Crystal  Space group  Case  Functional  Remark  Result
beta-Si3N4  P63/m  Zr on Si's site, charge 0  DFT (r2SCAN)  such values missed their lab check  ΔEB(N 1s) relative to the perfect crystal (initial state, mean of 2 atoms 2.0 Å from the defect centre, 3rd highest value among 3 kinds of site there) -0.70 eV; nitrogen 1s initial-state chemical shift in binding energy, referenced to the perfect lattice, for the atom with the 2nd highest value among 3 distinct kinds lying 2.0 Å from the centre of the defect -0.60 eV; initial-state N 1s BE shift vs. pristine bulk (one atom at 2.0 Å from the defect center, highest-valued of 3 distinct environments there) -0.39 eV; initial-state N 1s core-level binding energy shift relative to the pristine crystal for an atom 2.8 Å from the defect center 0.55 eV; initial-state N 1s core-level binding energy shift relative to the pristine crystal for an atom 3.2 Å from the defect center 0.30 eV; initial-state N 1s core-level binding energy shift relative to the pristine crystal for an atom 3.4 Å from the defect center 0.17 eV
wurtzite GaN  P63mc, no. 186  P(N)-Ga(i), charge state +3  DFT (r2SCAN)  such values missed their lab check  initial-state chemical shift of the N 1s binding energy with respect to the defect-free host, averaged over 2 atoms located 2.4 Å from the center of the defect 1.94 eV; initial-state chemical shift of the N 1s binding energy with respect to the defect-free host, averaged over 2 atoms located 2.7 Å from the center of the defect 1.52 eV; initial-state N 1s core-level binding energy shift relative to the pristine crystal for an atom 3.1 Å from the defect center 1.98 eV; initial-state N 1s core-level binding energy shift relative to the pristine crystal for an atom 4.5 Å from the defect center 0.89 eV